Relaxed structures from a DFT study of the gas-phase oxygen transfer Rh(hfac)(CO) + N2O → RhO(hfac)(CO) + N2; hfac: hexafluoroacetylacetonate

They can include metastable forms and fragments. Learned potentials proposed many of the starting structures.

A free molecule (6 C, 6 F, 1 H, 4 O and 1 Rh atoms, triplet), relaxed in ωB97X-D3(BJ):
18
pbc="F F F"
Rh -0.444 -2.242 -0.283
C -1.24 -3.192 -1.764
O -1.707 -3.737 -2.636
O -0.256 -3.731 0.596
O -0.655 -0.474 -1.3
C -0.312 0.676 -0.901
C 0.283 1.031 0.308
H 0.516 2.075 0.498
C 0.591 0.074 1.291
O 0.401 -1.165 1.257
C 1.253 0.543 2.61
F 0.485 0.204 3.653
F 1.437 1.872 2.643
F 2.448 -0.045 2.754
C -0.624 1.779 -1.936
F -1.941 1.808 -2.189
F -0.255 2.998 -1.516
F 0.019 1.523 -3.084

A free molecule (6 C, 6 F, 1 H, 4 O and 1 Rh atoms, singlet), relaxed in ωB97X-D3(BJ):
18
pbc="F F F"
Rh -1.606 1.135 1.195
C -1.895 1.291 3.094
O -2.049 1.372 4.209
O -2.99 2.157 0.874
O -1.246 0.93 -0.825
C -0.321 0.273 -1.358
C 0.688 -0.479 -0.73
H 1.422 -0.994 -1.344
C 0.773 -0.583 0.656
O 0.021 -0.062 1.532
C 1.907 -1.426 1.28
F 2.701 -1.983 0.354
F 1.387 -2.409 2.028
F 2.668 -0.653 2.069
C -0.352 0.339 -2.904
F 0.651 -0.356 -3.464
F -1.508 -0.162 -3.358
F -0.251 1.611 -3.309

The reactants' complex (6 C, 6 F, 1 H, 2 N, 4 O and 1 Rh atoms, singlet), relaxed in ωB97X-D3(BJ):
20
pbc="F F F"
Rh -0.42 0.795 1.567
C -0.056 2.319 2.559
O 0.174 3.258 3.162
O -0.836 -0.889 0.485
C -0.342 -1.15 -0.642
C 0.566 -0.391 -1.39
H 0.892 -0.766 -2.356
C 1.071 0.834 -0.938
O 0.829 1.446 0.135
C 2.077 1.598 -1.829
F 2.309 0.974 -2.995
F 1.611 2.825 -2.104
F 3.249 1.728 -1.19
C -0.843 -2.494 -1.216
F -2.181 -2.483 -1.316
F -0.494 -3.5 -0.398
F -0.34 -2.757 -2.432
N -1.688 0.064 2.938
N -2.409 -0.442 3.617
O -3.17 -0.969 4.342
